Simulation summary

β-phase Ga2O3(-201) with an amorphous SiO2 overlayer, O atom (bonded to 1 Si at 1.59 Å and 1 Ga at 1.81 Å with an angle of 137°; 3.1 Å from the defect's centre; 1.1 Å into the amorphous SiO2 from the interface) at interstitial H (charge -1; 1.1 Å into the β-Ga2O3 from the interface) in a stack by r2SCAN ΔSCF on HSE06 geometries (remark: atoms' shifts narrowly missed their lab check; one small model of the interface; includes a wider rearrangement of the stack; a lower structure may be missing) → core-level O 1s binding-energy shift (relative to the same atom without the defect) -2.23 eV
reaction [Au(C3H4N2)(H2O)]⁺(aq) ⇌ [Au(C3H4N2)(OH)](aq) + H⁺(aq), ligand, in any protonation state: pyrazole by LC-ωPBE-D3(BJ)/SMD//B3LYP-D4 with no outer waters and a literature proton hydration energy (remark: the same calculation in ωB97M-V/SMD missed its lab check; the method's mean absolute error on like measurements is 4.1 log units) → pKa at 25 °C 5.2